Formula; Symmetry; Functional; Magnetic moment [μ_B/atom]
orthorhombic Li3MgO5P; No. 33; r2SCAN meta-GGA; 0.0
CdGeP2 chalcopyrite; -; HSEsol; 0.0